Simulation summary

[hybrid DFT (HSE06)] wurtzite GaN with Be on 4.17% of the cation sites and Ge on 4.17% of the cation sites, stress-free, one quasi-random Ga44Be2Ge2N48 cell, single domain (remark: the same calculation in r2SCAN+rVV10 missed its lab check): piezoelectric strain coefficient d33 = 2.4 pm/V, piezoelectric strain coefficient d31 = -1.2 pm/V, piezoelectric strain coefficient d15 = -2.6 pm/V, clamped-film piezoelectric coefficient d33,f along c = 1.81 pm/V
[r²SCAN+rVV10] cation–anion codoped Pca2₁ Hf₀.₅Zr₀.₅O₂ (Sc on 6.25% of cation sites, H on 3.12% of anion sites), cell and ions relaxed to zero stress, single Hf₁₅Zr₁₅Sc₂O₆₂H₂ SQS cell, single-domain state, 1 along the long axis, 3 along P measured from the fluorite phase (remark: not checked against measurements): piezoelectric strain coefficient d33 = -2.0 pm/V, piezoelectric strain coefficient d31 = -2.2 pm/V, piezoelectric strain coefficient d32 = -2.5 pm/V, piezoelectric strain coefficient d15 = -2.5 pm/V, piezoelectric strain coefficient d24 = 6.8 pm/V, clamped-film piezoelectric coefficient d33,f along c = -3.48 pm/V